Computed values

| compound | space group | case | theory | remark | result |
|---|---|---|---|---|---|
| diamond:N (Fd-3m host, 0.781% N occupancy of the C sites, 1.4×10²¹ dopants per cm³) | - | ordered neutral dopants, r2SCAN lattice parameters of the pristine host, site symmetry 3m, spin-orbit coupling neglected | DFT-r2SCAN | not checked against measurements | VBM shift upon doping, with host-core alignment -0.010 eV; valence-band-edge spectral weight after doping 97 %; N-projected weight of the valence-band edge 2.1 %; valence-band-edge spin splitting ΔEv (minority − majority) 0.022 eV; host-core-aligned shift of the conduction band minimum (CBM) with doping -0.055 eV; band-unfolding weight of the CBM state 82 % |
| amorphous indium gallium zinc oxide with an atomic ratio of In:Ga:Zn = 1:3:2 | - | O atom (bonded to 1 In, 2 Ga and 1 Zn; 2.40 Å from the defect) at an O vacancy holding two H (charge +2; as one H on metal and a hydroxyl; the missing O was bonded to 2 In and 1 Ga; nearest metals Ga at 1.9 Å, In at 2.1 Å, In at 2.2 Å, Ga at 3.2 Å and Ga at 3.2 Å) | LAK on r2SCAN geometries | such values missed their lab check; a learned potential made the glass | ¹⁷O QCC (C_Q) -3.27 MHz |
| a-In-Zn-O (cation ratio In:Zn = 1:3) | - | Zn atom (bonded to 4 O; 3.50 Å from the defect) at an O vacancy (charge 0; the missing O was bonded to 2 In and 2 Zn; nearest metals Zn at 1.6 Å, Zn at 1.8 Å, In at 1.9 Å, In at 2.8 Å and Zn at 2.9 Å) | HSE06 on r2SCAN geometries | such values missed their lab check; a learned potential made the glass | C_Q(⁶⁷Zn) 23.0 MHz |
| aqueous Si(OH)3-CH2SiH3 + F⁻ reaction (Si-C cleavage, SiC or SiCO cluster model) | - | microsolvated by 2 extra waters, 1 mol/L etchant, associative route | ωB97M-V/SMD//B3LYP-D4 | this method missed its lab check | Δ‡G at 25 °C (greatest increase from the reactants or any preceding local minimum) 117.2 kJ mol⁻¹; log₁₀(k_TST/s⁻¹) per bond (25 °C, [etchant] = 1 M) -7.7; decimal logarithm of the second-order Eyring rate coefficient per bond in dm³ mol⁻¹ s⁻¹ at 25 °C and infinite dilution -7.7 |
| amorphous InGaZnO4 | - | O atom (bonded to 1 In and 3 Zn; 2.65 Å from the defect) at an O vacancy holding one H (charge -1; as H on metal; the missing O was bonded to 1 In and 3 Zn; nearest metals Zn at 1.7 Å, Zn at 1.9 Å, Zn at 2.6 Å, In at 3.1 Å and Ga at 3.3 Å) | DFT-r2SCAN | not checked against measurements; a learned potential made the glass; metals trap two of the electrons, and in HSE06 such forms are almost never as stable as charge +1; without the cell's charged background, about 0.2 eV higher per unit of positive charge; with the core hole its sign may differ | O 1s XPS binding energy shift (initial-state approximation) referenced to the mean of all O sites in the defect-free film -0.06 eV; O 1s binding energy shift without final-state effects, relative to the same atom in the absence of the defect 0.43 eV |
| polar Pca2₁ phase of ZrO2 with 3.12 cat.% Ba and compensating vacancies on 1.56% of O sites | - | fully relaxed, single Zr31BaO63 SQS | HSE06 on r2SCAN+rVV10 geometries | not checked against measurements | calculated E_gap (counting any defect levels) 5.29 eV |
| methylated amorphous SiO2 (a model of SiOCH), with 2.8 Si-CH3 and 1.4 OH per nm² | - | reaction O-H* + RuCp2 → O-Ru(C5H5)* + CpH (RuCp2 = bis(cyclopentadienyl)ruthenium) at a full inhibitor layer of bis(dimethylamino)dimethylsilane (bound by SiMe2(NMe2)2 + H* → SiC4H12N* + C2H7N; 0.7 per nm²), 1.45 nm² cell, gas at 10 Pa | transition-state theory on ωB97M-V//r2SCAN+rVV10 | not checked against measurements; one patch of a glass that a learned potential made; the slab may have a lower form; with estimated vibrations | log10(r_net / s⁻¹) per site at 150 °C, competing reactions neglected -26.1; log10(r_net / s⁻¹) per site at 250 °C, competing reactions neglected -20.9; log10(r_net / s⁻¹) per site at 350 °C, competing reactions neglected -17.5 |
| clean ruthenium (0001) surface | - | reaction C3H7ClSi* → C3H7* + ClSi* at a full inhibitor layer of trichloro(propyl)silane (bound by Si(nPr)Cl3 → SiC3H7Cl* + 2 Cl*; 1.3 per nm²), 1.57 nm² surface unit cell | RPBE//r2SCAN+rVV10 | r2SCAN+rVV10 missed its lab check on layers' densities and losses; the products may lie far above their lowest places | ΔE_rxn to the adsorbed products 0.32 eV |
| CH2C_ads → CHC_ads + H_ads on silicon-terminated tetragonal WSi2(112) | - | - | RPBE//rev-vdW-DF2 | not checked against measurements; the surface itself rearranges | ΔE of reaction with adsorbates at infinite separation -0.24 eV |
| O vacancy in amorphous In–Zn–O with a cation ratio In:Zn of 5:1 | - | structure 4, 174 atoms per cell | HSE06 (relaxed in HSE06) | a learned potential made the glass; not checked against measurements; the RPA puts such levels lower in energy | Ec − E(+2/0), lowest-energy site for each charge state -0.56 eV |
| Si surface vacancy on FeB-structured TiSi(010) with mixed Si–Ti termination | - | unreconstructed | DFT-r2SCAN | this method missed its lab check on pure metals' adatoms; uses lower magnetic states in which it wasn't relaxed; this ideal face wouldn't be stable in equilibrium | Em∥, migration barrier in the [001] direction 2.38 eV; sum of formation and migration energies for diffusion along [001], stoichiometric composition at 300 °C 3.70 eV; Em (⊥ [001]) 1.10 eV; ΔEf + ΔEm for diffusive transport perpendicular to [001], stoichiometric crystal at 300 °C 2.43 eV |
| the gas-phase oxidative addition RhCl(CO)2 + H2 → RhH2Cl(CO)2 | - | - | PBE0-D3(BJ)//ωB97X-D3(BJ) | the same calculation in ωB97M-V missed its lab check on transition metals' reaction enthalpies; a species has a lower, rearranged form | enthalpy of reaction at 298 K -27.4 kJ mol⁻¹ |
| titanium nitride | Fm-3m, cubic | Ti lattice sites left vacant at random, c = 12.0/100 per lattice site, or 24% relative to Ti sites only | r2SCAN on PBEsol geometries | - | DOS at EF 0.10 states/(eV atom) |
| a-In-Zn-O (cation ratio In:Zn = 1:5) | - | Zn atom (neighbours O at 1.95, 2.02, 2.02 and 2.11 Å; H at 1.69 Å; nearest metal Zn at 2.95 Å; 1.69 Å from the defect) at interstitial H (charge 0; as H on metal; nearest metals Zn at 1.7 Å, Zn at 1.7 Å, Zn at 2.4 Å, Zn at 2.7 Å and Zn at 2.8 Å) | LAK on r2SCAN geometries | a learned potential made the glass; the isotropic part lacks core polarization; this form is never the stable one in HSE06 | isotropic HFCC of ⁶⁷Zn -40.1 MHz; principal ⁶⁷Zn hyperfine coupling constant of smallest magnitude -21.3 MHz; principal ⁶⁷Zn hyperfine coupling constant of intermediate magnitude -37.3 MHz; ⁶⁷Zn hyperfine tensor eigenvalue of greatest magnitude -61.7 MHz |
| β-Ga2O3 | C2/m | vacancy of Ga, charge 0, spin 1/2, on the Ga site with 4 O at a mean 1.84 Å, about C1 symmetry, nucleus: Ga with 6 O at 1.92 to 2.20 Å, 2.2 Å from the atom with the most spin | DFT-HSE06 | this charge is never the stable one; the isotropic part lacks core polarization | Fermi contact term for ⁶⁹Ga -18.0 MHz; b(⁶⁹Ga) (axial hf term, A∥ = a + 2b) 0.65 MHz |
| amorphous Ga-Zn oxide (Ga:Zn = 5:1) | - | metal atom (of those within 4 Å) whose 1s level changes most at interstitial H (charge +1) | HSE06 ΔSCF on r2SCAN geometries | not checked against measurements; a learned potential made the glass; without the cell's charged background, about 0.2 eV higher per unit of positive charge; some sites include a lasting rearrangement of the glass | Ga 2p core-level shift (CLS) averaged over 4 Ga sites and referenced to the mean Ga binding energy in the defect-free film 0.19 eV; Ga 2p binding energy minus its mean value in the defect-free film (minimum over 4 Ga sites) -0.09 eV; Ga 2p chemical shift with respect to the average Ga 2p binding energy in the defect-free film, highest of 4 sites where that atom is gallium 0.49 eV; Zn 2p core-level shift (CLS) averaged over 4 Zn sites and referenced to the mean Zn binding energy in the defect-free film 0.24 eV; Zn 2p binding energy minus its mean value in the defect-free film (minimum over 4 Zn sites) -0.56 eV; Zn 2p chemical shift with respect to the average Zn 2p binding energy in the defect-free film, highest of 4 sites where that atom is zinc 1.05 eV |
| reaction Ru(acac)3* → Ru(CH3C(O)CC(CH3)O)(acac)2* + H* on Al-terminated RuAl(100) precovered with 1.2 acac per nm² | - | 1.61 nm² cell, acac: acetylacetonate | harmonic transition-state theory on optB88-vdW//rev-vdW-DF2 | the same calculation in rev-vdW-DF2 missed its lab check on clean surfaces' barriers; the barrier may be too high, as the path starts above the reactants' lowest state; may be too fast, as any rise to the separated fragments isn't counted | log10(k1/s⁻¹), forward step, T = 200 °C -11.3; log10(k1/s⁻¹), forward step, T = 300 °C -7.3; log10(k1/s⁻¹), forward step, T = 400 °C -4.4 |
| wurtzite aluminum nitride | - | H interstitial complexed with Zn incorporated on the Al sublattice, charge 0, C3v symmetry, atom: the defect's H, with 1 N and 1 Zn as neighbours | DFT-r2SCAN | - | Einstein frequency along the stiffest axis (all other atoms fixed) 3399 1/cm; Einstein wavenumber along the intermediate principal axis (all other atoms fixed) 554 1/cm; lowest vibrational wavenumber from the single-atom partial Hessian (all other atoms frozen) 545 1/cm |
| amorphous InGaZnO4 with an amorphous SiO2 overlayer | - | O atom (bonded to 1 H at 0.98 Å, 1 Ga at 1.86 Å and 1 In at 2.10 Å; bonded to the added H; 1.3 Å into the amorphous InGaZnO4 from the interface) at an O vacancy with added 2 H (charge +4; 0.8 Å into the amorphous SiO2 from the interface) in a stack | HSE06 ΔSCF | atoms' shifts narrowly missed their lab check; one small model of the interface; includes a wider rearrangement of the stack; the passivant doesn't stay bonded at the defect | O 1s binding energy shift relative to the average inside the defect-free amorphous InGaZnO4 2.58 eV |
| monoclinic HfO2(010) between TiN(001) electrodes with 7.5 more O per nm² | - | O atom (bonded to 3 Hf at 1.99 to 2.23 Å; 2.2 Å from the defect's centre; 3.8 Å into the monoclinic HfO2(010) from the electrode's outer plane) at an O vacancy (1.6 Å into the monoclinic HfO2(010) from the electrode's outer plane) in a stack | r2SCAN ΔSCF | atoms' shifts narrowly missed their lab check; one small model of the interface; a lower structure may be missing | EB(O 1s, with defect) − EB(O 1s, same atom without defect) 0.49 eV |
| the reaction CHCHCHCHCHCC* + O* → CCHCHCHCHCC* + OH* on Mo(110) | - | - | harmonic transition-state theory on r2SCAN+rVV10//rev-vdW-DF2 | the same calculation in rev-vdW-DF2 missed its lab check on barriers | base-10 logarithm of the per-site forward rate constant in s⁻¹ at 200 °C and unit coverages -3.0; base-10 logarithm of the per-site forward rate constant in s⁻¹ at 300 °C and unit coverages -0.2; base-10 logarithm of the per-site forward rate constant in s⁻¹ at 400 °C and unit coverages 1.7; log10 of the reverse rate constant in s⁻¹ at 300 °C, per site at unit coverages 6.7 |
| bond cleavage in Al(CH3)2Cl* yielding Al(CH3)Cl* and CH3* on the Al-terminated θ-CuAl2(001) facet with a pre-existing Cu adlayer of 21.9 atoms per nm² | - | 1.46 nm² surface supercell | r2SCAN+rVV10//rev-vdW-DF2 | the same calculation in rev-vdW-DF2 missed its lab check on clean surfaces' barriers; the layer has a lower arrangement that the search missed; the barrier may be too high, as the path starts above the reactants' lowest state; the surface itself rearranges; counts from the reactant's rearranged layer; the top may be too high, as its layer is in a higher form than the reactant's; the layer is metastable | Ea,app (from the gas-phase reactant) -1.86 eV; TS energy shift, covered minus clean surface, gas-referenced -0.72 eV |
| antipolar Pbca ZrO2 (011) slab in vacuum (12 cation layers) | - | indices based on a 10.1 × 5.3 × 5.1 Å unit cell, bare surfaces | r2SCAN+rVV10 | the same calculation in HSE06 missed its lab check; the k-mesh can miss a band edge | average bulk-referenced IP of the two surfaces 6.79 eV |
| gas-phase reaction GaMe2(OSiH3) → GaMe(OSiH3) + Me | - | - | PBE0-D3(BJ) | not checked against measurements | DH_298 (bond dissociation enthalpy) 304.4 kJ mol⁻¹; reaction entropy change at 298 K, 1 bar 149 J/(mol K) |
| the reaction Ti(N(CH3)2)(Cp)* → Ti(Cp)* + N(CH3)2* on Al-terminated γ-TiAl(110) | - | - | harmonic transition-state theory on rev-vdW-DF2 | this method missed its lab check on barriers | log10(k1/s⁻¹), forward step, T = 200 °C 3.3; log10(k1/s⁻¹), forward step, T = 300 °C 5.1; log10(k1/s⁻¹), forward step, T = 400 °C 6.3; log10 of the reverse rate constant in s⁻¹ at 300 °C, per site at unit coverages 5.4 |
| the aqueous equilibrium [Y(H2O)8]³⁺ + C2O4²⁻ ⇌ [Y(C2O4)(H2O)7]⁺ + H2O | - | ligand, in any protonation state: oxalate | PBE0-D3(BJ)/SMD//B3LYP-D4 with no outer waters | the same calculation in ωB97M-V/SMD missed its lab check; the method's mean absolute error on like measurements is 8.8 log units | base-10 logarithm of the binding constant K at 25 °C 11.4 |
| the reaction 2 Ir(EtCp)(cod)(g) + 9 Al(CH3)3(g) → Ir2Al9(s) + 57/2 C2H4(g) + 9/2 H2(g) | - | cod: 1,5-cyclooctadiene | ωB97M-V with measured sublimation enthalpies and rev-vdW-DF2's formation energy of the solid | this method missed its lab check | reaction enthalpy at 298 K 13.70 eV |
| SiMe3Cl adsorbed on bare monoclinic HfO2(001) | - | intact molecule, surface coverage 0.95 nm^-2 | RPA@PBEsol//r2SCAN+rVV10 | not checked against measurements; the surface is metastable, as it has a lower form; at best metastable, as a reacted form is lower in r2SCAN+rVV10; a bond of the surface opens | adsorption energy (negative if bound) -1.25 eV |
| a-MgSiO3 | - | reaction Si-O + HF → Si-F + H-O of one molecule with one Si-O bond, arithmetic mean across 3 typical bonds | r2SCAN+rVV10 | this method missed its lab check on reaction energies; a learned potential made the glass; the search is unsure in glasses with a metal; many such bonds gave no path; at some sites the attacked bond doesn't fully break; at some sites the search may have missed a lower form | ΔE_rxn (vs. free molecule + empty glass, negative = favourable) -0.40 eV |
| Cu2O(100) with 5.6 bridging OH per nm² (a model of copper's native oxide) | - | bis(acetylacetonato)dicarbonylruthenium adsorbed, 1.43 nm² cell, gas at 10 Pa | transition-state theory on rev-vdW-DF2//r2SCAN+rVV10 | not checked against measurements | log10 θ_mol,eq (fractional, non-reactive) at 250 °C -7.8 |
| amorphous indium gallium zinc oxide with an atomic ratio of In:Ga:Zn = 4:2:3 | - | O atom (bonded to 1 In, 1 Ga and 1 Zn; 2.52 Å from the defect) at an O vacancy (charge 0; the missing O was bonded to 2 In, 1 Ga and 1 Zn; nearest metals In at 1.7 Å, Zn at 1.9 Å, In at 2.5 Å, Ga at 2.6 Å and Zn at 3.5 Å) | HSE06 on r2SCAN geometries | such values missed their lab check; a learned potential made the glass; it may ionize in a larger cell | ¹⁷O QCC (C_Q) 3.63 MHz |
| HZO | Cmmm, orthorhombic | Ti interstitial | G₀W₀@r2SCAN + r2SCAN relaxation energies | a lower state may be missing; less sure for a partly filled d or f shell; the host's gap may be too narrow; not converged with the cell's size; not checked against measurements | charge-state transition level (3+/2+) referenced to the VBM 3.75 eV; charge-state transition level (2+/+) referenced to the VBM 4.49 eV |